Computed values

RPA@r²SCAN gives BaAuSn [P-6m2] (remark: doubtful: it includes the strain energy of another functional's geometry) a formation energy per atom of -0.73 eV/atom.

optB86b-vdW predicts that GaSbO₄ [#216] has a formation energy per atom of -1.32 eV/atom.

r²SCAN predicts that AlBr₂I [#63] has a formation energy per atom of -0.97 eV/atom.

r²SCAN+SOC predicts that ordered Ga₀.₂₅Al₀.₇₅P₀.₅Sb₀.₅ [#160] has a formation energy per atom of -0.37 eV/atom.

r²SCAN+SOC gives Hf₂ZrVZn₂Ga₂ [#21] a formation energy per atom of -0.29 eV/atom.

PBEsol+D3(BJ) gives wurtzite-derived BeSiN₂ (remark: doubtful: it includes the strain energy of another functional's geometry) a formation energy per atom of -1.38 eV/atom.

HSE gives MgTiCuIn [P4mm] a formation energy per atom of -0.09 eV/atom.

revTPSS predicts that ordered ZrSi₁.₅Ge₀.₅C₂ [#119] (remark: doubtful: it includes the strain energy of another functional's geometry) has a formation energy per atom of 0.05 eV/atom.

GGA-PBEsol predicts that CsRb4ICl4 [Imm2] has a formation energy per atom of -1.91 eV/atom.

r²SCAN predicts that ordered Ba₀.₇₅Ca₀.₂₅HN [#107] has a formation energy per atom of -0.73 eV/atom.

GGA-PBEsol gives GaSiP [R3m] a formation energy per atom of -0.25 eV/atom.

TM gives TaMo₂Mn [#71] a formation energy per atom of -0.02 eV/atom.

r²SCAN+D3(BJ)-ATM+SOC predicts that Sc4GaC2Sb [P-6m2] (remark: doubtful: it includes the strain energy of another functional's geometry) has a formation energy per atom of -0.81 eV/atom.

optB88-vdW predicts that CaMgC3 [Pmn21] (remark: doubtful: it includes the strain energy of another functional's geometry) has a formation energy per atom of -0.15 eV/atom.

DFT-LDA gives ScAlN2 [Pmm2] (remark: doubtful: it includes the strain energy of another functional's geometry) a formation energy per atom of -1.86 eV/atom.

HSE predicts that AlBAs2 [Pmn21] has a formation energy per atom of -0.16 eV/atom.